Simulation summary

Calculations on a single Co adatom on the Al_0.75Cu_0.25 top layer of Al(111) with transition-state theory on r²SCAN+rVV10 (remark: not checked against measurements; a lower site may have been missed; the adatom is metastable, as it's lower once it enters or rearranges the surface; functionals disagree on its spin; the added element's arrangement is assumed; the prefactor is assumed, and may be tenfold off) yield an exchange rate per path with a surface atom at 25 °C of 2.7e+11 s⁻¹.
Calculations on Co/Co(2 ML)/Rh(111) (single adatom, pseudomorphic film) with transition-state theory on PBEsol (remark: not checked against measurements; a lower route may have been missed; it's partly embedded in the top layer; the added element's arrangement is assumed; the prefactor is assumed, and may be tenfold off) yield an exchange rate per path with a surface atom at 25 °C of 160000 s⁻¹, an exchange rate per path with a surface atom at 100 °C of 5.4e+06 s⁻¹, an exchange rate per path with a surface atom at 250 °C of 3e+08 s⁻¹ and an exchange rate per path with a surface atom at 400 °C of 2.8e+09 s⁻¹.
With transition-state theory on PBEsol with r²SCAN+rVV10's prefactor, we obtain for a single Pt adatom on Cu(110) under 1.5% of biaxial compression (remark: not checked against measurements; the prefactor is assumed, and may be tenfold off) an exchange rate per path with a surface atom at 25 °C of 8.5e+07 s⁻¹, an exchange rate per path with a surface atom at 100 °C of 6.4e+08 s⁻¹, an exchange rate per path with a surface atom at 250 °C of 6.3e+09 s⁻¹ and an exchange rate per path with a surface atom at 400 °C of 2.2e+10 s⁻¹.
With transition-state theory on PBEsol with r²SCAN+rVV10's prefactor, we obtain for a single W adatom on Au(111) under 1.5% of biaxial compression (remark: not checked against measurements; the adatom is metastable, as it's lower once it enters or rearranges the surface; the prefactor is assumed, and may be tenfold off) an exchange rate per path with a surface atom at 25 °C of 3.3e+07 s⁻¹, an exchange rate per path with a surface atom at 100 °C of 2.9e+08 s⁻¹, an exchange rate per path with a surface atom at 250 °C of 3.5e+09 s⁻¹ and an exchange rate per path with a surface atom at 400 °C of 1.4e+10 s⁻¹.
Calculations on a single Si atom adsorbed on Ta(100) with transition-state theory on r²SCAN+rVV10 (remark: this method missed its lab check on barriers; the prefactor is assumed, and may be tenfold off) yield an exchange rate per path with a surface atom at 25 °C of 2e-31 s⁻¹, an exchange rate per path with a surface atom at 100 °C of 1.2e-22 s⁻¹, an exchange rate per path with a surface atom at 250 °C of 1.1e-12 s⁻¹ and an exchange rate per path with a surface atom at 400 °C of 3.9e-07 s⁻¹.
With transition-state theory on r²SCAN+rVV10, we obtain for a single Mo adatom on the W_0.75Ge_0.25 top layer of W(110) (remark: not checked against measurements; the adatom is metastable, as it's lower once it enters or rearranges the surface; the added element's arrangement is assumed; the prefactor is assumed, and may be tenfold off) an exchange rate per path with a surface atom at 25 °C of 5.1e+07 s⁻¹, an exchange rate per path with a surface atom at 100 °C of 6.7e+08 s⁻¹, an exchange rate per path with a surface atom at 250 °C of 1.4e+10 s⁻¹ and an exchange rate per path with a surface atom at 400 °C of 7.8e+10 s⁻¹.
Calculations on a single Al adatom on Pd(100) with transition-state theory on RPBE with PBEsol's prefactor (remark: the same calculation in r2SCAN+rVV10 missed its lab check on barriers; the program warned about an electronic state; the slab's magnetism may be an artefact; the prefactor is assumed, and may be tenfold off) yield an exchange rate per path with a surface atom at 25 °C of 5.5e+06 s⁻¹, an exchange rate per path with a surface atom at 100 °C of 9.5e+07 s⁻¹, an exchange rate per path with a surface atom at 250 °C of 2.5e+09 s⁻¹ and an exchange rate per path with a surface atom at 400 °C of 1.5e+10 s⁻¹.